Formula & Symmetry & System & Functional & Remark & Result & measured \\
\hline
Co2Ge & - & (100) film, about 7 Å thick, with Ni for the outermost Co & HSE06 & - & net magnetic moment μ 0.81 μB per atom & - \\
AlFeH6Na & P312 & - & mTASK & - & theoretical widest gap in the density of states around EF 2.841 eV; theoretical HOMO-LUMO gap 2.841 eV & - \\
AgF4Pd (100) surface & C2/m & film thickness 10.7 Å & SOGGA & doubtful: it includes the strain energy of another functional's geometry & surface energy σ 0.16 J/m^2 & - \\
MgPSr3 & Pm-3m & neutral Mg on the Sr site (MgSr), cell size N_atoms = 40 & optB88-vdW & - & near-Fermi-level density of states (DOS, window half-width ≈ 0.4 eV) 0.795 states/eV per atom & - \\
O2Ti & P6222 & - & MACE-MPA-0 (machine-learned potential) & - & enthalpy of formation -3.17 eV/atom & O2Ti (phase not stated): formation enthalpy = -944 kJ/mol (298 K) \\
Ba2Lu2O5 & Ima2 & neutral O vacancy defect (VO) (site 3 of 3), cell size N_atoms = 36 & r²SCAN & - & displacement d_max of the most displaced host atom 0.169 Å & - \\
GaTiZnZr (100) surface & I-4m2 & film thickness 8.3 Å & vdW-DF2 & - & vacuum work function 4.18 eV & - \\
Sc4AsTe3 & I4/mmm & (100) surface, 14.2 Å film & LDA & doubtful: it includes the strain energy of another functional's geometry & surface energy σ 0.59 J/m^2 & - \\